DFT results

| Compound | System | Functional | Result |
|---|---|---|---|
| intermediate in the aqueous oxidation of the Si-Si bond of SiH2-Si on an edge of a ten-atom cage cut from silicon and capped with H, as on a (100) face (a cluster model of silicon) by peracetic acid with HF | 3 further explicit waters, etchant at 1 mol/L, its parts already together, multistep oxidation; at this point: adduct | ωB97M-V/SMD//B3LYP-D4 | Si–Si(leaving group) Wiberg bond index 0.91; IAO-derived charge of the silicon center 0.52 e; IAO charge on the leaving Si 0.00 e; Si-O Wiberg bond order (new bond) 0.34 |
| first transition state in the aqueous cleavage of the Si-Si bond of SiH2-SiH2 in the ring SiH2(SiH2)5 (a cluster model of amorphous silicon) by HF2⁻ | 3 further explicit waters, etchant at 1 mol/L, associative path; at this point: Si-F forms and 2 H transfers | ωB97M-V/SMD//B3LYP-D4 | Si–Si(leaving group) Wiberg bond index 0.88; IAO-derived charge of the silicon center 0.42 e; IAO charge on the leaving Si 0.11 e; Si-F Wiberg bond order (forming bond) 0.17 |
| first intermediate in the aqueous cleavage of the Si-Si bond of SiH2-Si on an edge of a ten-atom cage cut from silicon and capped with H, as on a (100) face (a cluster model of silicon) by HF | 3 further explicit waters, etchant at 1 mol/L, associative path; at this point: adduct | ωB97M-V/SMD//B3LYP-D4 | Si–Si(leaving group) Wiberg bond index 0.79; IAO-derived charge of the silicon center 0.57 e; IAO charge on the leaving Si -0.09 e; Si-F Wiberg bond order (new bond) 0.29 |
| intermediate in the aqueous oxidation of the Si-Si bond of SiH(OH)-SiH2 in the ring SiH(OH)(SiH2)5 (a cluster model of amorphous silicon) by H2O2 | 3 further explicit waters, etchant at 1 mol/L, multistep oxidation; at this point: adduct | ωB97M-V/SMD//B3LYP-D4 | Si–Si(leaving group) Wiberg bond index 0.78; IAO-derived charge of the silicon center 0.82 e; IAO charge on the leaving Si 0.11 e |
| first transition state in the aqueous cleavage of the Si-Si bond of SiH(OSiH3)(SiH3)-SiH3 (a cluster model of silicon's native oxide) by OH⁻ with N(CH3)4⁺ | 3 further explicit waters, etchant at 1 mol/L, its parts already together, associative path; at this point: Si-O forms and H transfer | ωB97M-V/SMD//B3LYP-D4 | Si–Si(leaving group) Wiberg bond index 0.97; IAO-derived charge of the silicon center 0.66 e; IAO charge on the leaving Si 0.38 e; Si-O Wiberg bond order (forming bond) 0.13 |
| first intermediate in the aqueous cleavage of the Si-Si bond of Si(SiH<sub>3</sub>)F<sub>2</sub>-SiH<sub>3</sub> (a cluster model of silicon) by OH⁻ | 6 further explicit waters, etchant at 1 mol/L, associative path; at this point: adduct | ωB97M-V/SMD//B3LYP-D4 | Si–Si(leaving group) Wiberg bond index 0.91; IAO-derived charge of the silicon center 1.17 e; IAO charge on the leaving Si 0.31 e; Si-O Wiberg bond order (new bond) 0.70 |
| first transition state in the aqueous cleavage of the Si-Si bond of SiF3-SiF3 (a cluster model of silicon) by water | 3 further explicit waters, in pure water, associative path; at this point: 2 Si-O bonds form | ωB97M-V/SMD//B3LYP-D4 | Si–Si(leaving group) Wiberg bond index 0.84; IAO-derived charge of the silicon center 1.61 e; IAO charge on the leaving Si 1.62 e |
| the transition state in the aqueous cleavage of the Si-Si bond of SiH(OH)2-SiH3 (a cluster model of silicon) by acid hydrolysis with H3O⁺ | 3 further explicit waters, etchant at 1 mol/L, direct path with no adduct; at this point: Si-O forms, Si-Si breaks and 3 H transfers | ωB97M-V/SMD//B3LYP-D4 | Si–Si(leaving group) Wiberg bond index 0.25; IAO-derived charge of the silicon center 1.61 e; IAO charge on the leaving Si -0.25 e; Si-O Wiberg bond order (forming bond) 0.63 |